Computed values

Bi2TaNbO8 (bismuth tantalum niobium oxide) (P2), 1 + 1 superlattice by MACE-MPA-0 (machine-learned potential) → bulk modulus 94 GPa
Mg3ZnSe2Te2 (Pmm2) by DFT-r2SCAN → volume 28.8 Å³ per atom
intermetallic Cu4NiAg (Amm2) by EAM (force field) → elastic Debye temperature 236.2 K
Y2SeSF2 (P2/c), 2 + 2 superlattice by DFT-PBEsol → volume 19.8 Å³ per atom
intermetallic Zr2Ti2Ag (Cmme), 2 + 2 superlattice by DFT-PBEsol → calculated band gap 0.00 eV
HfZrNi2Cu2Al2 (P-3m1), 2 + 2 superlattice by PET-OMat-S (machine-learned potential) → elastic constant C44 60.76 GPa, Poisson's ratio (Hill average) 0.296, longitudinal speed of sound in a polycrystal 5.288 km/s, transverse speed of sound in a polycrystal 2.848 km/s, elastic Debye temperature 384.4 K
CsKCAs2 (Cm), 1 + 1 superlattice by DFT-r2SCAN → volume 36.9 Å³ per atom
intermetallic AgHfZrPd (P4mm) by MS-PBEl → density of states within about 0.4 eV of the Fermi level 0.519 states/eV per atom